Calculations on Cd2HgZn3Se3Te3 [P31m] with PBE+U (remark: doubtful: it includes the strain energy of another functional's geometry) yield a mixing enthalpy with respect to P3m1 HgZnSeTe and P3m1 CdZnSeTe of 0.360 meV atom⁻¹.